Cd₄SiSe₆ (space group Cc)
functional: HSE06 with spin-orbit coupling
αR (CBM, HSE06): 0.02 eV Å
valley splitting Δv of the valence band edge at the HSE06 level: 0.000 meV
direct–fundamental bandgap difference ΔEg in HSE06 with SOC: 0.00 eV